According to rev-vdW-DF2, Ge6TeSe5 (Cm) has a calculated band gap Eg of 0.45 eV.
At the r2SCAN+SOC level, NiAs-type SnCu (P63/mmc) shows a DOS near EF (about ±0.4 eV) of 0.287 states/eV per atom.
At the LDA level, the (10-10) surface of Sc6PtTe2 (P-62m) (6.7 Å film) shows a work function Φ of 2.81 eV.
At the HISS+SOC level, a (001) film of lithium indium fluoride (LiInF3) (roughly 13 angstroms thick, using the ordered phase's crystallographic axes, outermost indium atoms replaced by aluminum) shows a calculated band gap Eg of 0.00 eV.
At the PBEsol level, TaMoRh8 intermetallic (Cmmm) shows a bulk modulus B of 282 GPa.
At the PBEsol level, the neutral copper vacancy (V_Cu) (site 1 of 4) in Au5Cu7 intermetallic (C2/m) (periodic cell with 36 atoms) shows a DOS near EF (about ±0.4 eV) of 0.307 states/eV per atom.
At the r2SCAN level, the (1 0 1) facet of MgTi2Ga2 intermetallic (P4/mbm) (9.2 Å slab) shows a work function Φ of 3.71 eV.
At the r2SCAN level, the (1 1 0) facet of titanium chromium nitride (Ti4CrN5) (I4/mmm) (8.4 Å slab) (remark: not the ground state) shows a γ_surf of 1.41 J m⁻².
When bulk UPt (phase not stated) is measured, the band gap is 0 eV (a metal, no gap). At the PBEsol level, the (11-20) facet of UPt intermetallic (R-3m) (7.1 Å slab) shows a calculated band gap Eg of 0.00 eV.
At the HSE06 level, zinc replacing indium (Zn_In) (5-fold site) in BaIrPdIn2 intermetallic (Cmme) (substituted fraction x = 1/12) shows a substitution energy E_sub of 0.15 eV.
According to LDA, BiLa4Mg4O2Sb3 (Amm2) has a DOS near EF (about ±0.4 eV) of 0.480 states/eV per atom.
At the r2SCAN+rVV10 level, bromine replacing fluorine (Br_F) (next to 1 Mg and 2 Mn) in magnesium manganese fluoride (MgMnF4) (P21/c) (substituted fraction x = 1/24) shows a total spin moment per cell of 0.000 μ_B and a max. atomic spin moment ms of 4.455 μ_B.